Calculated properties

Crystal; Method; Computed minimum direct energy gap [eV]
thoreaulite (Ta₂SnO₆); r2SCAN meta-GGA; 2.47